Computed values

Au3RbSe2 [P-3m1]
functional: DD-r²SCANH with spin-orbit coupling
computed band gap: 2.11 eV

rubidium hexaiodoplatinate(IV) [I4/m]
functional: r²SCAN+rVV10
net magnetic moment: 0.00 μB/atom

InNaSe2 [I-42d]
functional: GGA-PBEsol
density: 4.10 g/cm³

Tl2NiMnO6 [P21/c]
functional: r²SCAN+U, averaged at 300 K
mean hole mass: 1.52 mₑ

Zn2CsCl5 [P31m]
functional: r²SCAN, of the electrons alone, at long wavelengths
birefringence: 0.022
refractive index: 1.683

Pd5Th3 [P-62m]
functional: r²SCAN
Fermi velocity: 4.18 10⁵ m/s

Cu2Cs2GeS4 [C222]
functional: rev-vdW-DF2
formation energy: -0.73 eV/atom

yttrium sulfofluoride [Pnma]
functional: r²SCAN
formation energy: -3.34 eV/atom